| Compound | Symmetry | Theory | E$_{f}$ [eV atom⁻¹] |
|---|---|---|---|
| Cd2Si2As3P | C2 | r²SCAN+D4 | -0.22 |
| CdGeRb$_{2}$Se$_{4}$ | Fddd, no. 70 | r2SCAN | -0.96 |
| Ca$_{3}$Pd$_{2}$ | R-3, no. 148 | r2SCAN | -0.62 |
| Co$_{7}$Pd$_{24}$Zr | Pm-3m, no. 221 | r2SCAN | -0.09 |
| CoFeZr$_{4}$ | I422, no. 97 | r2SCAN | -0.07 |
| AlCuSe$_{4}$Zn$_{2}$ | I-42m, no. 121 | r2SCAN | -0.80 |
| Be$_{32}$ISe$_{31}$ | P-43m, no. 215 | r2SCAN | -0.88 |
| AlAu$_{7}$O$_{32}$Sr$_{20}$ | I-42m, no. 121 | r²SCANh | -2.27 |
| Bi$_{3}$Pt$_{2}$Sb | P2$_{1}$, no. 4 | r2SCAN | -0.32 |
| O$_{12}$P$_{4}$Zr | Pbcn, no. 60 | r2SCAN | -2.55 |
| IrO$_{6}$Sc$_{2}$ | P321, no. 150 | r2SCAN | -2.45 |
| Nb7Rh | R-3m | r2SCAN | -0.16 |